Simulation summary

MgHgZn2Se4 in I-42m was studied in AMSET without the carriers' screening of phonons (r2SCAN's bands fitted to HSE06's, with spin-orbit coupling), where its μ_n at 600 K from AMSET equals 96 cm2/V·s, its AMSET power factor at 600 K and optimal electron doping equals 3.4 μW/(cm K²), its n-type Seebeck coefficient S (10¹⁹ cm⁻³, 600 K, AMSET) equals -162 uV/K, its peak n-type ZT at 600 K with an assumed lattice thermal conductivity equals 0.17, its electron mobility μ_e at 600 K along the second-highest-mobility axis (AMSET) equals 96 cm2/V·s and its electron POP scattering rate at 600 K (undoped crystal) equals 110.4 per ps.

Within DFT-r2SCAN, NiTa3Ti4 in Im-3m, no. 229 is found to have a bulk modulus K of 150 GPa.